r²SCAN+rVV10 predicts that Ta2NbTe2S4 (No. 156) has a modulus of the Ta atomic spin moment with SO coupling of 0.26 μB, a modulus of the Nb atomic spin moment with SO coupling of 0.35 μB and a total spin moment (SOC included) of 0.35 μB per formula unit.